First-principles data

vdW-DF-C09 run on trigonal Ti2SSeTe2 in P3m1, no. 156 finished: lowest optical-branch frequency at the BZ center (negative for an imaginary mode) = 27.56 cm-1
PET-OMat-S (machine-learned potential) run on Hg2Mg4SeTe5 in P3m1 finished: lowest optical-branch frequency at the BZ center (negative for an imaginary mode) = 15.69 cm-1
PBEsol+D3(BJ) run on tetragonal Al3AgAs2Te2 in P-4m2, no. 115 finished: lowest optical-branch frequency at the BZ center (negative for an imaginary mode) = 28.19 cm-1
DFT-PBEsol run on tetragonal Zn2Pt6N in P4/mmm, no. 123 finished: lowest optical-branch frequency at the BZ center (negative for an imaginary mode) = 18.70 cm-1